Simulation summary

sinoite (disilicon dinitride oxide), vanadium on the Si site, net magnetization 2 μB (q = -1), 3 μB (q = -2) by HSE06 => charge-state transition level (−/2−) referenced to the VBM 6.24 eV, charge-state transition level (−/2−) under the CBM 0.35 eV
zinc-blende boron monoarsenide, Br on the As site by HSE06 => charge-state transition level (2+/+) referenced to the VBM 0.63 eV, charge-state transition level (2+/+) under the CBM 1.20 eV
monoclinic hafnium dioxide [P21/c], N-Ta pair (N_O–Ta_Hf), 4-fold Hf-coordinated O site, mean distance 2.20 Å, total magnetic moment 0 μB for q = 0 and 1 μB for q = -1 by HSE06 => acceptor ionization energy (0/−) 5.06 eV, charge-state transition level (0/−) under the CBM 0.66 eV
diamond cubic elemental silicon [Fd-3m], Ge-Te pair (Ge_Si–Te_Si), net magnetization 0 μB (q = +2), 1 μB (q = +1) by HSE06 => charge-state transition level (2+/+) referenced to the VBM 0.75 eV, charge-state transition level (2+/+) under the CBM 0.38 eV
β-trisilicon tetranitride [P63/m], C on the Si site, net magnetization 0 μB (q = -2), 1 μB (q = -3) by r2SCAN (remark: one charge is never the lowest (negative U); this method missed its lab check) => charge-state transition level (2−/3−) referenced to the VBM 4.62 eV, charge-state transition level (2−/3−) under the CBM 0.37 eV
alpha-Al2O3 [R-3c], Cl on O's site, net spin 1 μB at charge 0 and 0 μB at charge -1 by HISS (remark: one charge is never the lowest (negative U); this method missed its lab check) => acceptor ionization energy (0/−) 8.08 eV, charge-state transition level (0/−) under the CBM 1.36 eV
rutile stannic oxide, Tc on the Sn site, net magnetization 1 μB (q = +2), 2 μB (q = +1) by r2SCAN (remark: this method missed its lab check) => charge-state transition level (2+/+) referenced to the VBM 0.32 eV, charge-state transition level (2+/+) under the CBM 1.46 eV
wurtzite aluminium nitride, S-Zr pair (S_N–Zr_Al), lowest-energy configuration for each charge state by DD-r²SCAN (remark: not checked against measurements) => charge-state transition level (+/0) referenced to the VBM 4.93 eV, pressure coefficient of ε(+1/0) − EV 5 meV/GPa, d[EC − ε(+1/0)]/dP 39 meV/GPa
indium gallium zinc oxide [P2/m], Li-Li pair (Li_Zn–Li_Zn), ordered-cation model, N↑ − N↓ equivalent to 1 μB at q = -1 and 0 μB at q = -2 by HSE06 (remark: the pair isn't bound at some charges) => charge-state transition level (−/2−) referenced to the VBM 1.25 eV, charge-state transition level (−/2−) under the CBM 1.77 eV
cubic gallium(III) phosphide, Re on the Ga site by G0W0@r²SCAN + r²SCAN relaxation energies (remark: spin-orbit coupling matters here, and is left out; less sure for a partly filled d or f shell; a charge may not be stable; not converged with the cell's size; not checked against measurements) => charge-state transition level (−/2−) referenced to the VBM 2.49 eV
monoclinic ZrO2 [P21/c], Ga on Zr's site next to Ge on Zr's site, in its lowest form at each charge by DD-r²SCAN (remark: its two charges lie on unlike sites or axes; not checked against measurements) => charge-state transition level (−/3−) referenced to the VBM 4.47 eV, pressure coefficient of ε(-1/-3) − EV 44 meV/GPa, d[EC − ε(-1/-3)]/dP -42 meV/GPa
rutile TiO2 [P42/mnm], Rh on Ti's site, net spin 1 μB at charge 0 and 0 μB at charge -1 by HSE06 (remark: depends on the cell's size) => acceptor ionization energy (0/−) 1.21 eV, charge-state transition level (0/−) under the CBM 2.21 eV
C [Fd-3m], vanadium (V, which isn't a vacancy) on C's site, net spin 0 μB at charge +1 and 1 μB at charge 0 by HISS (remark: this method missed its lab check) => charge-state transition level (+/0) referenced to the VBM 1.43 eV, donor ionization energy (+/0) 4.59 eV
4H-carborundum [P63mc], Mg-Ti pair (Mg_Si–Ti_Si), Si(h) and Si(k) sites, total magnetization 3 μ_B (q = +1) and 2 μ_B (q = 0) by r2SCAN (remark: the spin is unsure; the pair isn't bound at some charges; one charge would lose its carrier to a band; this method missed its lab check) => charge-state transition level (+/0) referenced to the VBM -0.10 eV, donor ionization energy (+/0) 2.71 eV
wurtzite gallium(III) nitride [P63mc], Be-Zn pair (Be_Ga–Zn_Ga), net magnetization 1 μB (q = +1), 0 μB (q = 0) by DD-r²SCAN (remark: one charge is never the lowest (negative U)) => charge-state transition level (+/0) referenced to the VBM 0.83 eV, donor ionization energy (+/0) 2.86 eV
alpha-germanium monotelluride [R3m], interstitial Al atom by HSE06 (remark: a lower state may be missing; the guest may have taken a host atom's site; spin-orbit coupling matters here, and is left out; this method missed its lab check) => charge-state transition level (+/−) referenced to the VBM 0.25 eV, charge-state transition level (+/−) under the CBM 0.47 eV
P on S's site in free-standing monolayer MoS2 (2H) under 2% biaxial tension by dielectric-dependent range-separated hybrid r²SCAN (remark: such values missed their lab check) => charge-state transition level (+/0) referenced to the VBM -0.02 eV, donor ionization energy (+/0) 2.26 eV, defect level ε(+1/0) with respect to the vacuum level -6.53 eV, acceptor ionization energy (0/−) 0.93 eV, charge-state transition level (0/−) under the CBM 1.30 eV, defect level ε(0/-1) with respect to the vacuum level -5.57 eV
zinc-blende GaAs [F-43m], Cu on Ga's site, net spin 1 μB at charge -1 and 0 μB at charge -2 by r2SCAN (remark: this method missed its lab check) => charge-state transition level (−/2−) referenced to the VBM 0.45 eV, charge-state transition level (−/2−) under the CBM 0.51 eV [observed: GaAs (F-43m): defect level above the valence band = 0.15 eV (for Cu, double acceptor, first ionization), defect level above the valence band = 0.44 eV (for Cu, second acceptor level, Cu2-, substitutional)]
fluorite cerium(IV) oxide, Au on the Ce site by HSE06 (remark: spin-orbit coupling matters here, and is left out; less sure for a partly filled d or f shell; r2SCAN misplaces the host's 4f levels; the host's gap may be too narrow) => charge-state transition level (+/−) referenced to the VBM 1.03 eV, charge-state transition level (+/−) under the CBM 2.59 eV
rock-salt magnesia, Al-Ga pair (Al_Mg–Ga_Mg), lowest-energy configuration for each charge state by DD-r²SCAN (remark: the pair may not be bound; not checked against measurements) => charge-state transition level (2+/0) referenced to the VBM 6.86 eV, pressure coefficient of ε(+2/0) − EV 39 meV/GPa, d[EC − ε(+2/0)]/dP 25 meV/GPa
F adsorbed on free-standing single-layer 2H-WSe2 with 2% biaxial compressive strain by dielectric-dependent range-separated hybrid r²SCAN (remark: such values missed their lab check) => charge-state transition level (+/0) referenced to the VBM 0.24 eV, donor ionization energy (+/0) 2.42 eV, defect level ε(+1/0) with respect to the vacuum level -5.46 eV, acceptor ionization energy (0/−) 0.94 eV, charge-state transition level (0/−) under the CBM 1.73 eV, defect level ε(0/-1) with respect to the vacuum level -4.76 eV
α-quartz germanium oxide, Ge monovacancy, N↑ − N↓ equivalent to 1 μB at q = -1 and 0 μB at q = -2, higher-lying local minimum at q = -1 by r2SCAN (remark: one charge is never the lowest (negative U); this method missed its lab check) => charge-state transition level (−/2−) referenced to the VBM 2.39 eV, charge-state transition level (−/2−) under the CBM 1.83 eV
1T-hafnium disulphide [P-3m1], interstitial Pt atom by r²SCAN+rVV10 with HSE06 band edges (remark: a lower state may be missing; not converged with the cell's size; spin-orbit coupling matters here, and is left out; less sure for a partly filled d or f shell; a charge may not be stable) => charge-state transition level (4+/3+) referenced to the VBM 0.24 eV, charge-state transition level (4+/3+) under the CBM 1.61 eV
hafnium zirconate [Pc], Sc-vacancy pair (Sc_Hf–V_O), at an O site coordinated by 2 Hf and 1 Zr (mean distance 2.11 Å), magnetic moment 1 μB in charge state 0 and 0 μB in charge state -1, metastable configuration in charge state -1 by HSE06 => acceptor ionization energy (0/−) 4.47 eV, charge-state transition level (0/−) under the CBM 1.15 eV
an extra Rh atom in amorphous TiO2, mean over cells' lowest sites by r²SCAN+rVV10 on r²SCAN geometries (remark: not checked against measurements; a learned potential made the glass) => charge-state transition level (3+/+) referenced to the VBM 2.04 eV
antiferrodistortive strontium titanium oxide, Os on the Ti site, net magnetization 1 μB (q = +3), 2 μB (q = +2) by r2SCAN (remark: depends on the cell's size; may include a distortion of the host itself; this method missed its lab check) => charge-state transition level (3+/2+) referenced to the VBM 0.68 eV, charge-state transition level (3+/2+) under the CBM 1.62 eV
cubic lanthanum(III) oxide, interstitial Au atom by HSE06 (remark: a lower state may be missing; spin-orbit coupling matters here, and is left out; the carriers may be the host's own; less sure for a partly filled d or f shell; r2SCAN misplaces the host's 4f levels; the host's gap may be too narrow; the guest may have taken a host atom's site; this method missed its lab check) => charge-state transition level (+/−) referenced to the VBM 3.12 eV, charge-state transition level (+/−) under the CBM 1.82 eV
wurtzite zinc(II) oxide, P on the O site, net magnetization 1 μB (q = +2), 0 μB (q = +1) by HSE06 (remark: one charge is never the lowest (negative U)) => charge-state transition level (2+/+) referenced to the VBM 1.13 eV, charge-state transition level (2+/+) under the CBM 1.41 eV
Mg3CdTe4 [P-43m], Y on the Mg site, atomically ordered alloy by HSE06 (remark: the carriers may be the host's own; spin-orbit coupling matters here, and is left out; the host's gap may be too narrow; this method missed its lab check) => charge-state transition level (+/−) referenced to the VBM 2.53 eV, charge-state transition level (+/−) under the CBM 0.22 eV
antimonselite (antimony(III) selenide), Gd on the Sb site, at the 4c position, 6 × Se at ⟨d⟩ = 2.95 Å by DD-RSH-CAM (remark: the carriers may be the host's own; a charge may not be stable; 4f levels left out) => charge-state transition level (2+/0) referenced to the VBM 0.30 eV, charge-state transition level (2+/0) under the CBM 1.07 eV, charge-state transition level (0/2−) referenced to the VBM 1.34 eV, charge-state transition level (0/2−) under the CBM 0.03 eV
silicon atom replacing molybdenum in a free-standing MoSi2N4 monolayer by HSE06 (remark: a charge is only barely stable; such values missed their lab check) => charge-state transition level (+/0) referenced to the VBM 0.13 eV, donor ionization energy (+/0) 2.15 eV, defect level ε(+1/0) with respect to the vacuum level -5.66 eV
C-type yttrium(III) oxide, Sn on the Y site, 6-fold O-coordinated Y site, mean distance 2.28 Å, total magnetic moment 1 μB for q = 0 and 0 μB for q = -1 by r2SCAN (remark: one charge is never the lowest (negative U); this method missed its lab check) => acceptor ionization energy (0/−) 2.87 eV, charge-state transition level (0/−) under the CBM 1.80 eV